First-principles data

According to HSE06 on r2SCAN geometries, an O atom (bonded to 2 Ga and 1 Zn; 3.00 Å from the defect) at an O vacancy holding two H (charge +2; as one H on metal and a hydroxyl; the missing O was bonded to 2 Ga and 1 Zn; nearest metals Ga at 1.7 Å, Ga at 1.9 Å, In at 4.0 Å, Ga at 4.0 Å and Zn at 4.2 Å) in low-density a-InGaZnO₄ (ρ = 5.24 g/cm³) (remark: such values missed their lab check; a learned potential made the glass) has a ¹⁷O quadrupole coupling constant (C_Q) of 4.81 MHz.